The (110) surface of Au5Ag4Al (space group P4/mmm) (6.2 Å film) was studied in hybrid DFT (HSE06), where its DOS within ~0.2 eV of EF equals 0.266 states/eV per atom.
Within hybrid DFT (HSE06), the (001) surface plane of orthorhombic titanium copper boride TiCuB (space group Cmcm) (6.0 Å thick film) is found to have a DOS within ~0.2 eV of EF of 0.434 states/eV per atom.
The (010) surface of Cd5Se3Te2 (space group R3m) (4.4 Å film) was studied in DFT (r2SCAN), where its surface energy σ equals 0.3 J/m².
Pb3SeSTe (space group C2/c) was studied in DFT-PBEsol (remark: doubtful: the gap is so narrow that the bands may be crossed or inverted), where its theoretical VBM–CBM gap equals 0.1 eV.
Within BEEF-vdW, monoclinic lutetium tungsten oxide LuWO4 (space group C2/c) is found to have a DOS within ~0.4 eV of EF of 0.486 states/eV per atom.
Within r2SCAN+D3(BJ)-ATM, a neutral O vacancy (6-fold site) in BaMgLa2O5 (space group Immm) (45-atom cell) is found to have a net spin magnetisation per cell of 0.000 μB and a maximum spin magnetic moment on a single atom of 0.000 μB.
Within hybrid DFT (HSE06), the (11-20) surface plane of rhombohedral Ba-Rh-Zn compound BaRh2Zn (space group R3m) (10.9 Å thick film) is found to have a vacuum work function of 3.1 eV.
Within DFT (r2SCAN), Hf at the Sr position (Hf_{Sr}) (next to 3 Au and 4 Cu) in monoclinic Sr-Au-Cu compound Sr2AuCu (space group P21/m) (substitution level 1/16) is found to have a substitutional energy of 1.7 eV.
Within DFT (r2SCAN), a neutral Ti-on-Ru antisite (Ti_{Ru}) in orthorhombic Ti-Ru-Pt compound Ti2RuPt5 (space group Pbam) (32 atoms per supercell, pure elements as reference) is found to have a defect formation enthalpy ΔHf of -0.7 eV.
The (101) surface of Zr4RuRh (space group P4/mmm) (15.6 Å film) was studied in hybrid DFT (HSE06) (remark: doubtful: it includes the strain energy of another functional's geometry), where its surface energy σ equals 2.1 J/m².
Within mBEEF, orthorhombic Al2In3As3Sb2 (space group Imm2) is found to have a harmonic mean of the directional hole effective masses of 0.122 m_e.
The (110) surface plane of tetragonal Zr2Hf3CN4 (space group I4mm) (4.5 Å thick film) was studied in hybrid DFT (HSE06), where its DOS within ~0.2 eV of EF equals 0.388 states/eV per atom.
I at the Te position (I_{Te}) (site 2 of 2) in triclinic BiTe2Br4 (space group P-1) (substitution level 1/8) was studied in HSEsol (remark: doubtful), where its theoretical largest gap near EF equals 0.720 eV.
Within DFT-PBEsol, rhombohedral Sc-Au-Zn-Ga compound Sc2Au4ZnGa (space group R-3m) (remark: without LO-TO splitting) is found to have a highest-frequency Γ mode without LO–TO splitting of 225 cm⁻¹.
The (100) surface plane of tetragonal vanadium boride V3B2 (space group P4/mbm) (5.7 Å thick film) was studied in DFT (LDA), where its theoretical VBM–CBM gap equals 0.0 eV. Experimentally, bulk V3B2 (P4/mbm) has a band gap of 0 eV (metallic, no gap).
Within rVV10, a 2D slab of rhombohedral aluminum chloride AlCl3 (space group R-3) (4 monolayers) is found to have an electron affinity χ of 2.8 eV.
The (010) surface of Zr2Ti3Ge4 (space group P21/c) (13.8 Å film) was studied in DFT-PBEsol, where its surface energy σ equals 2.3 J/m².
Sn at the Zn position (Sn_{Zn}) in tetragonal Y-Au-Zn compound Y4Au3Zn (space group P4/mmm) (substitution level 1/4) was studied in DFT (r2SCAN), where its DOS within ~0.4 eV of EF equals 0.599 states/eV per atom.
Within r2SCAN+SOC, the (11-20) surface plane of trigonal La3Te2S (space group P-3m1) (8.6 Å thick film) (remark: doubtful: it includes the strain energy of another functional's geometry) is found to have a surface energy σ of 0.8 J/m².
Rb replacing K in KBi2NbO6 (space group C2/c) (substituted fraction x = 1/4) was studied in DFT-PBEsol, where its substitutional energy equals 0.1 eV.
Sb at the Sn position (Sb_{Sn}) in ζ-Sn3Cu10 (space group P63/m) (substitution level 1/6) was studied in DFT (r2SCAN), where its DOS within ~0.4 eV of EF equals 0.225 states/eV per atom.
Within DFT (r2SCAN), the (001) surface plane of triclinic Ti-Mo compound Ti5Mo (space group P-1) (6.6 Å thick film) is found to have a DOS within ~0.2 eV of EF of 1.799 states/eV per atom.
Within DFT (LDA), the neutral B vacancy (V_{B}) in orthorhombic GaBP2 (space group Pmc21) (32-atom supercell) is found to have a theoretical occupied-unoccupied gap of 0.000 eV.
Within r2SCAN+D3(BJ), the (110) surface of CrB-type YGe (space group Cmcm) (11.8 Å film) is found to have a surface energy σ of 1.9 J/m².
orthorhombic nickel copper oxide NiCu2O4 (space group Fddd) was studied in DFT-PBEsol, where its DOS within ~0.4 eV of EF equals 0.566 states/eV per atom, its spin polarization around the Fermi energy equals -24.31 % and its maximum spin magnetic moment on a single atom equals 1.337 μB.
trigonal Nb3TiC2As2 (space group P3m1) was studied in r2SCAN+rVV10, where its DOS within ~0.4 eV of EF equals 0.294 states/eV per atom.
The neutral Ge vacancy (V_{Ge}) in orthorhombic SnHf2GeO8 (space group Pmmm) (48-atom supercell) was studied in DFT-PBEsol, where its theoretical occupied-unoccupied gap equals 0.000 eV.
The (010) surface plane of monoclinic scandium indium aluminum nitride ScInAl2N4 (space group C2/m) (4.6 Å thick film) was studied in hybrid DFT (HSE06) (remark: doubtful: the run may have ended in a false, metastable or unconverged electronic or spin state), where its theoretical VBM–CBM gap equals 0.0 eV.
Sn at the Al position (Sn_{Al}) (site 1 of 3) in monoclinic indium gallium aluminum arsenide In3Ga2Al3As8 (space group Cm) (substitution level 1/9) was studied in hybrid DFT (HSE06) (remark: doubtful: it includes the strain energy of another functional's geometry), where its substitutional energy equals 2.1 eV.
A neutral vanadium-on-W antisite in cubic Zr-V-W compound ZrV4W (space group F-43m) (24-atom supercell) was studied in hybrid DFT (HSE06), where its DOS within ~0.4 eV of EF equals 1.025 states/eV per atom.
Within r2SCAN+SOC, Ge substituting for Ga in Pt2AgGa (space group P4/mmm) (1 in 8) is found to have a DOS within ~0.4 eV of EF of 0.249 states/eV per atom.
The (100) surface of TlAsSe3 (space group P21) (14.3 Å film) was studied in HISS, where its electron affinity χ equals 3.6 eV.